Calculated properties

| Crystal | Case | Theory | Remark | Result |
|---|---|---|---|---|
| COOH/Ru(0001) | - | rev-vdW-DF2 | - | total net Bader charge summed over the adsorbate atoms -0.39 e; adsorption-induced work function change at a coverage of one adsorbate per 1.02 nm² 0.06 eV; highest harmonic wavenumber of the adsorbate 3557 cm^-1 |
| Si2Cl6 adsorbate on a clean NiAl(110) substrate | associative (non-dissociative) adsorption at 1.08 nm⁻² | r²SCAN+rVV10 | at best metastable, as a reacted form is lower in r2SCAN+rVV10 | q_ads (Bader, net) -0.07 e; Φ(with adsorbate) − Φ(without adsorbate) -0.23 eV |
| NH2 on Mo(110) precovered with 1.7 ethylbenzene molecules per nm² | 1.75 nm² cell, PhEt: ethylbenzene | rev-vdW-DF2 | the search may have missed a lower arrangement of the layer | total net Bader charge summed over the adsorbate atoms -0.53 e; change in surface work function after adsorption -0.10 eV; highest harmonic wavenumber of the adsorbate 3404 cm^-1 |
| EtCp adsorbed on Si-terminated NiSi2(111) | - | rev-vdW-DF2 | - | total net Bader charge summed over the adsorbate atoms -0.55 e; adsorption-induced work function change at a coverage of one adsorbate per 1.15 nm² -0.34 eV; highest harmonic wavenumber of the adsorbate 3119 cm^-1 |
| SiH3(NiPr2) on O-terminated TiN(111), with a full O layer occupying the next N layer's sites | associative (non-dissociative) adsorption at 1.08 nm⁻² | r²SCAN+rVV10 | an idealized termination; at best metastable, as a reacted form is lower in r2SCAN+rVV10; a bond of the surface opens | q_ads (Bader, net) 0.18 e; Φ(with adsorbate) − Φ(without adsorbate) -2.60 eV |
| Si2H6 adsorbed on Ir(111) precovered with 7.8 F per nm² | 1.03 nm² cell | rev-vdW-DF2 | an adsorbed state may be short-lived; only a state on top of the layer, and a chemisorbed one may have been missed; it may split as it lands | total net Bader charge summed over the adsorbate atoms 0.21 e; change in surface work function after adsorption -0.58 eV; highest harmonic wavenumber of the adsorbate 2190 cm^-1 |
| CF2 adsorbed on bare AlN(10-10) | coverage 1.08 per nm², intact | r²SCAN+rVV10 | at best metastable, as a reacted form is lower in r2SCAN+rVV10 | q_ads (Bader, net) -0.49 e; vacuum level shift ΔE_vac due to adsorption 0.54 eV |
| CH2OH/TiSi2(021) adsorption system (C49 phase, Si outermost layer, axes ordered a < c < b) | - | rev-vdW-DF2 | - | total net Bader charge summed over the adsorbate atoms -0.67 e; adsorption-induced work function change at a coverage of one adsorbate per 1.36 nm² -0.34 eV; highest harmonic wavenumber of the adsorbate 3460 cm^-1 |
| GaN(0001) with OH on three of every four top Ga atoms and H2O on the fourth, with adsorbed BCl3 | associative (non-dissociative) adsorption at 0.95 nm⁻² | r²SCAN+rVV10 | the slab has an unscreened polarization field; the surface is metastable, as it has a lower form; at best metastable, as a reacted form is lower in r2SCAN+rVV10; a bond of the surface opens | q_ads (Bader, net) 0.07 e; vacuum level shift ΔE_vac due to adsorption 0.97 eV |
| CCHCCHC adsorbed on Rh(111) | - | rev-vdW-DF2 | - | total net Bader charge summed over the adsorbate atoms -0.81 e; adsorption-induced work function change at a coverage of one adsorbate per 1.01 nm² -0.43 eV; highest harmonic wavenumber of the adsorbate 2998 cm^-1 |
| Mo/N-terminated β-Mo2N(001) with adsorbed MoNCl4 | - | rev-vdW-DF2 | some starts fell apart, so it may be short-lived | total net Bader charge summed over the adsorbate atoms -1.54 e; adsorption-induced work function change at a coverage of one adsorbate per 1.08 nm² 1.33 eV; highest harmonic wavenumber of the adsorbate 890 cm^-1 |
| Al(CH2CHCH2)(CH3) on Al/Ir-terminated IrAl(110) | - | rev-vdW-DF2 | - | total net Bader charge summed over the adsorbate atoms 0.47 e; adsorption-induced work function change at a coverage of one adsorbate per 1.02 nm² -0.58 eV; highest harmonic wavenumber of the adsorbate 3068 cm^-1 |
| SiHMe3 adsorbed on bare anatase TiO2(101) | associative (non-dissociative) adsorption at 0.86 nm⁻² | r²SCAN+rVV10 | - | q_ads (Bader, net) 0.06 e; vacuum level shift ΔE_vac due to adsorption -0.61 eV |
| CH3NCH adsorbed on Ni-terminated δ-Ni2Si(100) (axes b < a < c) | - | rev-vdW-DF2 | - | total net Bader charge summed over the adsorbate atoms -0.30 e; adsorption-induced work function change at a coverage of one adsorbate per 1.05 nm² -0.56 eV; highest harmonic wavenumber of the adsorbate 3000 cm^-1 |
| CH3CCHCCH2 on Co/Si-terminated CoSi2(110) | - | rev-vdW-DF2 | - | total net Bader charge summed over the adsorbate atoms -2.02 e; adsorption-induced work function change at a coverage of one adsorbate per 1.21 nm² -0.58 eV; highest harmonic wavenumber of the adsorbate 3002 cm^-1 |
| RuO4 on a clean germanium (100) surface, p(2×2) reconstruction with asymmetric (buckled) dimers | associative (non-dissociative) adsorption at 0.78 nm⁻² | r²SCAN+rVV10 | - | q_ads (Bader, net) -1.84 e; vacuum level shift ΔE_vac due to adsorption 0.59 eV; absolute value of the Hirshfeld magnetic moment on the adsorbate 0.97 Bohr magnetons |